Formula & Case & Functional & Remark & Formation energy of the -1 charge state [eV] \\
\hline
interstitial H near the interface of amorphous HfO2 on amorphous InGaZn4O7 & 1.6 Å into the amorphous InGaZn4O7 from interface 2, bonded to 1 O at charge +1, bonded to 1 Hf + 2 Zn at charge -1, Fermi level at the VBM of amorphous InGaZn4O7, against H2 molecules & HISS & one site in one model; its depth differs with its charge; not checked against measurements & 4.78 \\